LDA run on cesium hexachloroniobate(V) (CsNbCl6) (R-3) (remark: doubtful) finished: mean electron effective mass = 1.33 m_e
r2SCAN run on BaSr3Mg2P4 (Cm) finished: mean electron effective mass = 0.44 m_e
PBEsol run on InScCdO4 (Imma) finished: mean electron effective mass = 0.27 m_e
r2SCAN+SOC run on Ca2CdZnTe2Se2 (Pmm2) finished: mean electron effective mass = 0.21 m_e
LDA run on InSb2O4Br (P4/mmm) finished: mean electron effective mass = 0.24 m_e
HSEsol run on CaCu2Se2 (P-3m1) finished: mean electron effective mass = 0.15 m_e
r2SCAN run on In2ScLuN4 (R-3m) finished: mean electron effective mass = 0.20 m_e
r2SCAN+D3(BJ)-ATM run on AlGaInSb2As (Cc) finished: mean electron effective mass = 0.06 m_e
vdW-DF2 run on NaCl-type cesium fluoride, (001)-plane biaxial strain: +0.75% finished: mean electron effective mass = 0.41 m_e
HSE06+D3(BJ) run on Zr2S4Br3Cl (P1) finished: mean electron effective mass = 2.49 m_e
HSE06 run on LiCsH2 (R3m) finished: mean electron effective mass = 0.60 m_e
TASK run on Sr4SeTeS2 (Cmmm) finished: mean electron effective mass = 0.39 m_e